According to DD-RSH-CAM, Re on Ti's site in tetragonal PbTiO3 in P4mm has a full width at half maximum of the emission band at 300 K for hole capture at charge 0 of 0.73 eV.